According to DFT-HSE06, N at a substitutional site in c-Si (spin magnetic moments of 1 and 0 μB in charge states 0 and -1, respectively) (remark: such energies were too low in their lab check) has a vertical optical transition energy for electron ionization at q = -1 of 0.49 eV, an Eem for hole capture at q = -1 (vertical, if radiative) of 0.65 eV and a vertical absorption energy for exciting a valence band electron to the defect at charge 0 of 1.11 eV.
At the DFT-HSE06 level, the N-H pair (N_i–H_i) in m-HfO2 (spin magnetic moments of 0 and 1 μB in charge states 0 and -1, respectively) (remark: one charge is never the lowest (negative U); such energies were too low in their lab check) shows a vertical optical transition energy for electron ionization at q = -1 of 4.79 eV.
At the DFT-HSE06 level, a P atom occupying a Si lattice site in HfO4Si (#141) (spin magnetic moments of 0 and 1 μB in charge states +1 and 0, respectively) (remark: one charge is never the lowest (negative U); such energies were too low in their lab check) shows a vertical optical transition energy for electron ionization at q = 0 of 3.71 eV and an Eem for hole capture at q = 0 (vertical, if radiative) of 3.53 eV.
According to DD-r2SCAN, Cr on Zr's site in monoclinic ZrO2 (P21/c) (net spin 0 μB at charge +2 and 1 μB at charge +1) (remark: the same atoms are lower as another defect; the spin is unsure; a lower electronic state was found; the host also self-traps holes; such values missed their lab check) has a vertical absorption energy for exciting a valence band electron to the defect at charge +2 of 1.91 eV.
According to HISS, a P atom occupying an O lattice site in GaInO4Zn (#10) (ordered-cation cell, O site, neighbours 2 Ga + 2 Zn, d_avg = 2.03 Å, M = 0 μB (q = +1), M = 1 μB (q = 0), metastable at q = +1) (remark: one charge is never the lowest (negative U); such values missed their lab check) has a vertical optical transition energy for electron ionization at q = 0 of 2.94 eV and an Eem for hole capture at q = 0 (vertical, if radiative) of 1.10 eV.
At the HISS level, interstitial H in HfZrO4 (Pc) (net spin 1 μB at charge 0 and 0 μB at charge -1) (remark: one charge is never the lowest (negative U); a lower electronic state was found; such values missed their lab check) shows a vertical optical transition energy for electron ionization at q = -1 of 5.42 eV.
At the DD-r2SCAN level, an Os atom occupying a Ga lattice site in wurtzite GaN (#186) (spin magnetic moments of 0 and 1 μB in charge states +1 and 0, respectively) (remark: such values missed their lab check) shows a vertical optical transition energy for electron ionization at q = 0 of 1.33 eV, an Eem for hole capture at q = 0 (vertical, if radiative) of 2.36 eV and a vertical absorption energy for exciting a valence band electron to the defect at charge +1 of 3.68 eV.
At the DFT-r2SCAN level, the O-H pair (O_i–H_i) in β-N4Si3 (spin magnetic moments of 1 and 0 μB in charge states -2 and -3, respectively, metastable in charge state -3) (remark: one charge is never the lowest (negative U); the pair isn't bound at some charges; one charge would lose its carrier to a band; such energies were too low in their lab check) shows a vertical optical transition energy for electron ionization at q = -3 of 1.87 eV and an Eem for hole capture at q = -3 (vertical, if radiative) of 3.12 eV.
At the DFT-r2SCAN level, an O vacancy defect in bixbyite In2O3 (#206) (spin magnetic moments of 0 and 1 μB in charge states +2 and +1, respectively) (remark: one charge would lose its carrier to a band; such energies were too low in their lab check) shows a vertical optical transition energy for electron ionization at q = +1 of 0.40 eV.
According to DFT-HSE06, the H-Ga pair (H_i–Ga_Si) in α-quartz O2Si (#154) (spin magnetic moments of 1 and 0 μB in charge states -1 and -2, respectively, metastable in charge state -1) (remark: one charge is never the lowest (negative U); the pair isn't bound at some charges; such energies were too low in their lab check) has a vertical optical transition energy for electron ionization at q = -2 of 4.57 eV and an Eem for hole capture at q = -2 (vertical, if radiative) of 3.25 eV.
At the DD-r2SCAN level, a Si vacancy defect in N2OSi2 (#36) (spin magnetic moments of 0 and 1 μB in charge states -2 and -3, respectively, metastable in charge state -2) (remark: a lower electronic state was found; such values missed their lab check) shows a vertical optical transition energy for electron ionization at q = -3 of 6.16 eV and an Eem for hole capture at q = -3 (vertical, if radiative) of 1.88 eV.
According to DFT-r2SCAN, S on C's site in 4H-SiC (P63mc) (on the hexagonal site of C, net spin 1 μB at charge +1 and 0 μB at charge 0) (remark: such energies were too low in their lab check) has a vertical optical transition energy for electron ionization at q = 0 of 0.76 eV and an Eem for hole capture at q = 0 (vertical, if radiative) of 1.85 eV.